crystal	system	method	remark	energy of the solute at its most stable segregation site minus that on a substitutional site in bulk CoSi₂ [eV]
Mn substituted on the Co sublattice at the Si-terminated CoSi₂(111) ‖ Ta-terminated WC-type TaN(0001) coincidence interface	areal solute density 1/0.86 nm⁻², commensurate 7:12 surface cells, θ = 10.9°, ε(TaN) = -2.2%, -2.2%	PBEsol	not checked against measurements; an idealized interface, with no sites tried inside the TaN	-0.79